Calculated properties

r²SCAN gives BaSrAgSbO6 [I-4] (remark: doubtful: the cell and its end members may not have kept one structure) an enthalpy of mixing ΔH_mix from the I4/m end members Ba2AgSbO6 and Sr2AgSbO6 of 5.252 meV atom⁻¹.